Relaxed structures from a DFT study of an adlayer of CN on Al-terminated Ni2Al3(10-11)

They can include metastable forms and reference structures, such as a clean host or a free molecule. Learned potentials proposed many of the starting structures, and made any amorphous part.

A slab (Al60C16N16Ni30), relaxed in rev-vdW-DF2 with the first 50 atoms held:
122
Lattice="11.7163 0 0 -5.5533 10.3166 0 0 0 25" pbc="T T F"
Al 5.361 1.13 6
Al 1.908 3.193 6
Al -1.546 5.256 6
Al 6.716 7.32 6
Al 3.262 9.383 6
Al 2.685 0.572 6.107
Al 8.154 1.882 6.054
Al -0.769 2.635 6.107
Al 4.7 3.946 6.054
Al 7.493 4.698 6.107
Al 1.246 6.009 6.054
Al 4.039 6.762 6.107
Al -2.208 8.072 6.054
Al 0.585 8.825 6.107
Al 6.055 10.136 6.054
Ni 9.837 0.777 7.418
Ni 6.383 2.841 7.418
Ni 2.929 4.904 7.418
Ni -0.524 6.967 7.418
Ni -3.978 9.031 7.418
Ni 7.162 0.221 7.528
Ni 3.708 2.284 7.528
Ni 0.254 4.348 7.528
Ni -3.2 6.411 7.528
Ni 5.063 8.474 7.528
Al 2.598 0.427 8.839
Al -0.856 2.49 8.839
Al 7.407 4.553 8.839
Al 3.953 6.617 8.839
Al 0.499 8.68 8.839
Al 5.391 1.179 8.892
Al 8.184 1.932 8.946
Al 1.937 3.243 8.892
Al 4.73 3.995 8.946
Al -1.517 5.306 8.892
Al 1.276 6.059 8.946
Al 6.746 7.369 8.892
Al -2.178 8.122 8.946
Al 3.292 9.433 8.892
Al 6.085 10.185 8.946
Ni 7.074 0.074 10.257
Ni 3.62 2.138 10.257
Ni 0.166 4.201 10.257
Ni -3.287 6.264 10.257
Ni 4.975 8.328 10.257
Ni 0.945 1.582 10.366
Ni 9.207 3.645 10.366
Ni 5.753 5.708 10.366
Ni 2.299 7.771 10.366
Ni -1.155 9.835 10.366
Al -0.946 2.34 11.515
Al 4.728 3.853 11.569
Al 5.982 9.997 11.608
Al 2.643 0.442 11.729
Al 8.082 1.828 11.681
Al 1.995 3.296 11.736
Al -1.485 5.41 11.734
Al 6.779 7.406 11.747
Al -2.294 8.02 11.686
Al 0.489 8.693 11.693
Al 5.435 1.238 11.757
Al 1.176 5.911 11.767
Al 3.971 6.646 11.77
Al 3.316 9.501 11.756
Al 7.515 4.702 11.879
Ni 0.78 1.423 12.975
Ni 9.347 3.529 13.011
Ni 2.202 7.672 13.132
Ni -4.005 9.153 13.127
Ni 9.887 0.862 13.178
Ni 6.502 2.999 13.215
Ni -0.554 7.064 13.185
Ni -1.182 9.725 13.192
Ni 5.487 5.441 13.251
Al -0.019 3.575 13.707
C 4.877 3.721 13.875
Al 6.221 0.836 14.33
N 3.829 3.127 14.291
Ni 1.19 5.498 14.259
Al 6.435 7.404 14.442
Al 3.588 1.212 14.475
Al 3.534 6.296 14.494
Al 3.116 9.59 14.527
Al 5.96 10.049 14.494
C 1.347 1.548 14.611
Al 8.45 2.15 14.623
Al -1.85 5.278 14.64
Al -2.428 8.077 14.577
Al 0.553 8.507 14.591
C 8.08 6.357 15.024
N 2.086 1.754 15.591
Al 2.292 3.733 15.619
N 8.194 5.323 15.761
C 5.169 1.16 16.052
C -0.78 5.619 16.342
N -2.426 8.431 16.409
C -5.276 10.034 16.446
C 3.193 6.598 16.503
C 6.111 7.211 16.487
N 0.611 8.721 16.464
C 3.42 10.015 16.518
C 8.188 2.627 16.593
C 3.981 3.945 16.808
N 5.112 4.16 17.003
Al 6.886 4.791 17.024
N 4.857 1.14 17.184
N 0.857 3.286 17.278
N -0.226 5.88 17.346
N 6.317 6.541 17.447
N 9.357 0.225 17.504
N 7.812 3.217 17.546
N 2.64 6.602 17.546
C -2.392 8.479 17.59
C 0.663 8.482 17.605
N -5.201 10.125 17.615
C 0.048 2.602 17.767
Al 10.832 0.938 18.472
Al 1.002 6.738 18.473
C 0.992 6.245 20.312
C 10.524 0.957 20.356
N 0.997 5.893 21.42
N 10.295 0.981 21.496

A slab (Al60C16N16Ni30), relaxed in rev-vdW-DF2 with the first 50 atoms held:
122
Lattice="11.7163 0 0 -5.5533 10.3166 0 0 0 25" pbc="T T F"
Al 5.361 1.13 6
Al 1.908 3.193 6
Al -1.546 5.256 6
Al 6.716 7.32 6
Al 3.262 9.383 6
Al 2.685 0.572 6.107
Al 8.154 1.882 6.054
Al -0.769 2.635 6.107
Al 4.7 3.946 6.054
Al 7.493 4.698 6.107
Al 1.246 6.009 6.054
Al 4.039 6.762 6.107
Al -2.208 8.072 6.054
Al 0.585 8.825 6.107
Al 6.055 10.136 6.054
Ni 9.837 0.777 7.418
Ni 6.383 2.841 7.418
Ni 2.929 4.904 7.418
Ni -0.524 6.967 7.418
Ni -3.978 9.031 7.418
Ni 7.162 0.221 7.528
Ni 3.708 2.284 7.528
Ni 0.254 4.348 7.528
Ni -3.2 6.411 7.528
Ni 5.063 8.474 7.528
Al 2.598 0.427 8.839
Al -0.856 2.49 8.839
Al 7.407 4.553 8.839
Al 3.953 6.617 8.839
Al 0.499 8.68 8.839
Al 5.391 1.179 8.892
Al 8.184 1.932 8.946
Al 1.937 3.243 8.892
Al 4.73 3.995 8.946
Al -1.517 5.306 8.892
Al 1.276 6.059 8.946
Al 6.746 7.369 8.892
Al -2.178 8.122 8.946
Al 3.292 9.433 8.892
Al 6.085 10.185 8.946
Ni 7.074 0.074 10.257
Ni 3.62 2.138 10.257
Ni 0.166 4.201 10.257
Ni -3.287 6.264 10.257
Ni 4.975 8.328 10.257
Ni 0.945 1.582 10.366
Ni 9.207 3.645 10.366
Ni 5.753 5.708 10.366
Ni 2.299 7.771 10.366
Ni -1.155 9.835 10.366
Al 4.632 3.83 11.534
Al 1.164 6.025 11.577
Al 2.573 0.438 11.695
Al 5.455 1.204 11.677
Al 8.103 1.771 11.66
Al -0.907 2.437 11.666
Al 7.385 4.554 11.661
Al 6.797 7.425 11.7
Al -2.214 7.928 11.691
Al 3.321 9.5 11.744
Al 5.994 10.043 11.679
Al 1.87 3.324 11.843
Al 4.066 6.724 11.785
Al 0.549 8.81 11.836
Al -1.424 5.312 11.855
Ni 9.009 3.475 13.111
Ni 2.267 7.615 13.086
Ni -1.379 9.715 13.055
Ni 0.883 1.431 13.182
Ni 6.483 2.899 13.222
Ni 5.464 5.262 13.2
Ni -0.384 7.126 13.237
Ni -3.992 9.02 13.217
Ni 9.85 0.84 13.285
Ni 0.957 4.969 13.717
C 4.81 3.58 13.857
Al 5.076 1.303 14.22
Al 3.279 5.768 14.174
Al -0.619 2.878 14.29
N -2.667 5.064 14.366
Al 6.646 7.168 14.379
Al 3.415 9.199 14.44
N 3.921 2.875 14.484
Al 2.549 0.365 14.569
C -3.182 6.248 14.649
Al 6.025 10.044 14.594
Al 8.096 1.73 14.711
Al 7.209 4.558 14.748
Al -2.181 8.044 14.663
Al 2.017 3.174 14.788
Al -0.949 5.597 15.013
Al 1.084 7.561 15.088
C 0.224 10.29 15.493
N 0.614 9.238 15.838
C 10.149 2.768 16.024
C 3.924 5.188 16.015
C 6.06 7.458 16.234
C 0.282 0.449 16.411
C 3.344 1.018 16.377
C 3.366 9.349 16.412
N -2.268 8.42 16.498
C 7.224 1.643 16.607
N 7.166 4.64 16.646
N 1.536 3.27 16.662
N 4.227 4.398 16.824
C 1.686 6.776 16.847
N 9.531 2.657 17.016
C -1.029 5.38 17.054
N 0.603 1.228 17.248
N 3.882 1.632 17.217
N 5.763 7.545 17.361
N 6.5 1.877 17.506
C 0.938 2.526 17.575
N 3.34 9.611 17.552
C 6.62 4.411 17.655
C -2.319 8.556 17.672
N 1.834 6.105 17.793
Al 5.045 3.05 17.916
N -0.58 5.08 18.096
Al 1.195 4.338 18.231
N 3.928 3.437 19.428
C 2.84 3.865 19.403

A slab (Al60C16N16Ni30), relaxed in rev-vdW-DF2 with the first 50 atoms held:
122
Lattice="11.7163 0 0 -5.5533 10.3166 0 0 0 25" pbc="T T F"
Al 5.361 1.13 6
Al 1.908 3.193 6
Al -1.546 5.256 6
Al 6.716 7.32 6
Al 3.262 9.383 6
Al 2.685 0.572 6.107
Al 8.154 1.882 6.054
Al -0.769 2.635 6.107
Al 4.7 3.946 6.054
Al 7.493 4.698 6.107
Al 1.246 6.009 6.054
Al 4.039 6.762 6.107
Al -2.208 8.072 6.054
Al 0.585 8.825 6.107
Al 6.055 10.136 6.054
Ni 9.837 0.777 7.418
Ni 6.383 2.841 7.418
Ni 2.929 4.904 7.418
Ni -0.524 6.967 7.418
Ni -3.978 9.031 7.418
Ni 7.162 0.221 7.528
Ni 3.708 2.284 7.528
Ni 0.254 4.348 7.528
Ni -3.2 6.411 7.528
Ni 5.063 8.474 7.528
Al 2.598 0.427 8.839
Al -0.856 2.49 8.839
Al 7.407 4.553 8.839
Al 3.953 6.617 8.839
Al 0.499 8.68 8.839
Al 5.391 1.179 8.892
Al 8.184 1.932 8.946
Al 1.937 3.243 8.892
Al 4.73 3.995 8.946
Al -1.517 5.306 8.892
Al 1.276 6.059 8.946
Al 6.746 7.369 8.892
Al -2.178 8.122 8.946
Al 3.292 9.433 8.892
Al 6.085 10.185 8.946
Ni 7.074 0.074 10.257
Ni 3.62 2.138 10.257
Ni 0.166 4.201 10.257
Ni -3.287 6.264 10.257
Ni 4.975 8.328 10.257
Ni 0.945 1.582 10.366
Ni 9.207 3.645 10.366
Ni 5.753 5.708 10.366
Ni 2.299 7.771 10.366
Ni -1.155 9.835 10.366
Al -2.264 7.975 11.538
Al 1.194 5.914 11.594
Al 8.092 1.812 11.675
Al 1.943 3.31 11.706
Al 4.611 3.869 11.701
Al 7.372 4.499 11.677
Al 4.013 6.642 11.708
Al 6.803 7.457 11.741
Al 0.568 8.761 11.668
Al 3.344 9.52 11.727
Al 6.019 10.059 11.704
Al 2.627 0.503 11.822
Al 5.408 1.153 11.825
Al -0.875 2.558 11.756
Al -1.508 5.336 11.846
Ni -0.364 7.108 12.988
Ni 0.768 1.494 13.098
Ni 2.944 5.04 13.087
Ni 2.239 7.597 13.091
Ni -1.304 9.452 13.064
Ni 6.336 2.876 13.244
Ni 9.042 3.464 13.241
Ni 9.882 0.915 13.314
Ni 5.782 5.498 13.286
Ni -3.848 9.144 13.321
N 8.752 5.369 13.848
C 7.56 5.88 13.907
C 4.914 2.318 14.093
Al -2.399 7.355 14.141
Al 2.224 2.963 14.242
Al 1.014 5.761 14.324
Al 0.632 9.024 14.405
Al 3.358 9.305 14.427
Al 7.833 1.513 14.477
Al 3.981 6.652 14.513
Al -0.647 2.896 14.622
Al 6.545 7.507 14.638
Al 6.107 10.141 14.58
N 3.859 2.016 14.653
Al 3.341 0.129 15.073
Al 6.641 4.132 15.218
N 0.084 4.533 15.515
C 1.464 4.043 15.679
N -2.338 7.42 16.032
C 0.685 7.809 16.003
C 8.276 4.359 16.371
C 3.595 6.275 16.443
C 3.097 9.053 16.389
C 7.773 1.585 16.494
C -0.837 2.285 16.55
C 6.527 6.88 16.53
N 2.246 0.847 16.587
C 6.026 9.809 16.562
C -0.859 10.203 16.55
N 5.501 3.621 16.664
N 0.565 6.93 16.783
N -2.424 4.545 16.912
Al -0.736 5.472 17.021
C -2.02 7.083 17.11
C 2.173 1.81 17.25
C 4.478 3.489 17.204
Al 2.491 3.881 17.396
N 3.219 5.737 17.413
N -0.184 10.164 17.504
N 8.055 1.423 17.632
N 6.502 6.456 17.62
N 3.117 9.126 17.579
N 10.637 1.992 17.668
N 5.734 9.749 17.709
Al 9.637 0.388 17.898
C 0.241 4.687 18.593
N 1.266 4.206 18.879

A slab (Al60C16N16Ni30), relaxed in rev-vdW-DF2 with the first 50 atoms held:
122
Lattice="11.7163 0 0 -5.5533 10.3166 0 0 0 25" pbc="T T F"
Al 5.361 1.13 6
Al 1.908 3.193 6
Al -1.546 5.256 6
Al 6.716 7.32 6
Al 3.262 9.383 6
Al 2.685 0.572 6.107
Al 8.154 1.882 6.054
Al -0.769 2.635 6.107
Al 4.7 3.946 6.054
Al 7.493 4.698 6.107
Al 1.246 6.009 6.054
Al 4.039 6.762 6.107
Al -2.208 8.072 6.054
Al 0.585 8.825 6.107
Al 6.055 10.136 6.054
Ni 9.837 0.777 7.418
Ni 6.383 2.841 7.418
Ni 2.929 4.904 7.418
Ni -0.524 6.967 7.418
Ni -3.978 9.031 7.418
Ni 7.162 0.221 7.528
Ni 3.708 2.284 7.528
Ni 0.254 4.348 7.528
Ni -3.2 6.411 7.528
Ni 5.063 8.474 7.528
Al 2.598 0.427 8.839
Al -0.856 2.49 8.839
Al 7.407 4.553 8.839
Al 3.953 6.617 8.839
Al 0.499 8.68 8.839
Al 5.391 1.179 8.892
Al 8.184 1.932 8.946
Al 1.937 3.243 8.892
Al 4.73 3.995 8.946
Al -1.517 5.306 8.892
Al 1.276 6.059 8.946
Al 6.746 7.369 8.892
Al -2.178 8.122 8.946
Al 3.292 9.433 8.892
Al 6.085 10.185 8.946
Ni 7.074 0.074 10.257
Ni 3.62 2.138 10.257
Ni 0.166 4.201 10.257
Ni -3.287 6.264 10.257
Ni 4.975 8.328 10.257
Ni 0.945 1.582 10.366
Ni 9.207 3.645 10.366
Ni 5.753 5.708 10.366
Ni 2.299 7.771 10.366
Ni -1.155 9.835 10.366
Al 4.63 3.932 11.584
Al 2.619 0.433 11.694
Al 5.403 1.254 11.689
Al 1.976 3.307 11.653
Al 7.434 4.566 11.708
Al 1.187 5.922 11.666
Al 6.777 7.449 11.733
Al -2.259 7.984 11.686
Al 0.519 8.703 11.731
Al 5.978 10.064 11.661
Al 8.083 1.792 11.752
Al -0.814 2.595 11.82
Al -1.499 5.364 11.762
Al 3.996 6.694 11.792
Al 3.34 9.468 11.797
Ni 0.909 1.416 13.038
Ni 5.715 5.599 13.137
Ni 2.158 7.585 13.121
Ni -1.251 9.692 13.139
Ni 9.932 0.908 13.178
Ni 6.295 3.001 13.193
Ni 9.086 3.509 13.183
Ni 2.984 4.992 13.184
Ni -0.484 7.031 13.23
Ni -3.967 9.129 13.22
C 4.703 3.218 13.976
Al 5.819 0.91 14.27
N 3.52 3.236 14.308
Al 1.55 3.277 14.266
Al 6.826 7.307 14.447
Al 2.757 10.053 14.352
Al 2.694 0.556 14.513
Al 7.542 4.657 14.537
Al -1.445 5.198 14.471
Al 1.207 5.893 14.647
Al -2.275 7.984 14.608
Al 0.508 8.629 14.639
Al 6.006 10.198 14.555
Al 4.17 6.203 14.89
Al 9.622 2.189 15.158
C 3.428 8.807 15.767
N 3.801 7.711 15.942
C 5.332 1.131 16.156
C 2.478 1.396 16.343
C 4.473 4.881 16.343
N -2.387 8.679 16.318
N -0.77 2.795 16.391
C -1.56 5.6 16.392
C 6.499 7.29 16.381
N 0.649 8.537 16.472
C 5.827 10.2 16.505
C 7.547 4.604 16.55
C 1.546 5.516 16.629
C 8.438 1.732 16.805
N 4.881 4.032 17.018
N 5.274 1.388 17.294
N 2.265 2.036 17.296
C -0.112 2.983 17.339
C -2.53 9.141 17.401
N -1.497 5.885 17.524
N 6.304 7.163 17.526
N 11.149 0.022 17.64
N 1.724 4.917 17.619
C 0.852 8.512 17.639
N 7.748 1.849 17.743
N 7.309 4.352 17.668
Al 6.087 2.919 18.099
Al 1.569 3.275 18.624
C 4.589 3.139 19.447
N 3.433 3.269 19.443
C 0.591 3.079 20.268
N -0.051 2.961 21.231
